compound	space group	system	theory	remark	result
ordered Hg$_{0.75}$Zn$_{0.25}$S	No. 38	-	PBEsol	-	lowest optical phonon at the zone centre (negative if imaginary) 19.86 cm⁻¹
LuPd4	I4/m	-	PBEsol	-	lowest optical phonon at the zone centre (negative if imaginary) 111.2 cm⁻¹
V$_{7}$Fe	No. 139	-	PBEsol	-	lowest optical phonon at the zone centre (negative if imaginary) 158.9 cm⁻¹
Al$_{2}$SSe$_{2}$	No. 109	-	PBEsol	-	lowest optical phonon at the zone centre (negative if imaginary) 62.91 cm⁻¹; mean electronic relative permittivity 4.865; long-wavelength refractive index (mean over directions) 2.206; birefringence (extraordinary less ordinary index) -0.044
PuB$_{12}$	No. 225	-	r2SCAN	-	lowest optical phonon at the zone centre (negative if imaginary) 237.0 cm⁻¹
KBe$_{4}$As$_{2}$P	No. 12	-	SevenNet-0 (machine-learned potential)	-	lowest optical phonon at the zone centre (negative if imaginary) 48.44 cm⁻¹
Fe$_{5}$Sn$_{7}$	No. 107	-	MACE-MPA-0 (machine-learned potential)	-	lowest optical phonon at the zone centre (negative if imaginary) 56.33 cm⁻¹
Hg$_{4}$Cd$_{3}$Se$_{2}$Te$_{5}$	No. 160	-	Stillinger-Weber (force field)	-	lowest optical phonon at the zone centre (negative if imaginary) 18.80 cm⁻¹
MnNiS$_{2}$	No. 166	-	PET-OMat-S (machine-learned potential)	-	lowest optical phonon at the zone centre (negative if imaginary) 58.08 cm⁻¹
BaYMn$_{4}$P$_{4}$	No. 123	-	r2SCAN	doubtful	lowest optical phonon at the zone centre (negative if imaginary) 77.53 cm⁻¹
Ga$_{2}$CuAgO$_{4}$	No. 187	-	PBEsol	-	lowest optical phonon at the zone centre (negative if imaginary) 46.81 cm⁻¹
inverse perovskite La$_{3}$InN	-	(001) plane strained biaxially by +4.5%, remaining dimensions unchanged	AM05	-	lowest optical phonon at the zone centre (negative if imaginary) 74.72 cm⁻¹
Ti3Co2Al3	P-62m	-	HSE06	-	lowest optical phonon at the zone centre (negative if imaginary) 168.6 cm⁻¹
Ta$_{5}$V$_{3}$N$_{6}$	No. 12	-	PET-OMat-S (machine-learned potential)	-	lowest optical phonon at the zone centre (negative if imaginary) 82.04 cm⁻¹
Ca$_{6}$Ga$_{2}$O	No. 225	-	SevenNet-l3i5 (machine-learned potential)	-	lowest optical phonon at the zone centre (negative if imaginary) -97.69 cm⁻¹
Ta$_{6}$W$_{5}$Mo	No. 71	-	EAM (force field)	-	lowest optical phonon at the zone centre (negative if imaginary) 82.09 cm⁻¹